rhombohedral Na2PbMnBr6 (space group R3, no. 146) was studied in r2SCAN, where its largest atomic spin magnetic moment equals 4.611 μB.
A (001)-oriented surface of cubic Cr4SnS8 (space group F-43m, no. 216) (5.0 Å film) was studied in r2SCAN, where its largest atomic spin magnetic moment equals 2.897 μB.